{"compound": "La2RuIr3", "space_group": "P63/mmc", "system": "(10-10) surface, 4.7 Å film", "method": "PBEsol", "workfunction [eV]": 2.75}
{"compound": "cubic LiBa4Ru3O12", "space_group": "Im-3m", "system": "V_O^0 defect (next to 1 Li and 1 Ru), simulation box of 40 atoms", "method": "v2-sregTM", "remark": "not the ground state; doubtful: the cells may be in different spin or electronic states, so their differences needn't come from the stated change", "DOS within ~0.4 eV of E_F [states/eV per atom]": 0.455, "spin polarisation in the vicinity of the Fermi level [%]": 43.88, "total magnetic moment per cell [μB]": 8.026, "largest local spin magnetic moment μ_spin [μB]": 0.941}